DFT results

Ni₃Cu₂Al₃ (P1̄, No. 2)
functional: DFT-r2SCAN
volume: 11.8 Å3/atom

Cs₂RbRuCl₆ (Fm3̄m, No. 225)
functional: r2SCAN+rVV10
volume: 31.2 Å3/atom

Sc₂Mn₃Co (C2/m, No. 12)
functional: DFT-r2SCAN
volume: 15.5 Å3/atom

Rb2Zn3PtF12 (R-3m)
functional: DFT-r2SCAN
volume: 15.9 Å3/atom